Calculated properties

rVV10 gives HfZr2Al (space group P4/mmm) a V/N of 21 Å³ per atom.
LDA predicts that Fe1 Hf1 Ir1 Zn1 (space group #216) (cell parameters taken from TiFeIrZn) has a net magnetization of 0.1 μB per atom.
r²SCAN predicts that Pb2 S1 Se3 (space group #6) (remark: doubtful: the cell and its end members may not have kept one structure) has a mixing enthalpy with respect to Pnnm PbSe2 and Pnnm PbS2 of 2.470 meV per atom.
r²SCAN gives fluorite-type CuAl2 an electronic density of states near the Fermi level (within about 0.4 eV) of 0.274 states/eV per atom and a frequency of the highest optical mode at Γ in the computed cell of 328.2 cm-1.